Computed values

1. amorphous phase of InGaZnO4 (270 K/ps quench), O atom (neighbours Zn at 1.90 Å (which has 5 O), Zn at 1.95 Å (4 O), Ga at 2.03 Å (6 O), In at 2.14 Å (6 O); 2.55 Å from the defect) at interstitial H (charge -1; as H on metal; nearest metals In at 1.8 Å, Zn at 2.0 Å, Zn at 2.5 Å, Ga at 3.2 Å and Zn at 3.2 Å): LAK on r2SCAN geometries (remark: such values missed their lab check; a learned potential made the glass; usually not the lowest form at this charge; includes a lasting rearrangement of the glass) quadrupole coupling C_Q of ¹⁷O -2.65 MHz, field-gradient asymmetry η 0.38